DFT results

At the r²SCAN+rVV10 level, KCeI4 (C2/m) shows an exfoliation energy per unit area of 9.0 meV/Å², an energy per atom required to isolate a layer from the bulk of 61 meV atom⁻¹ and a single-layer ionization energy (IE) of 5.71 eV.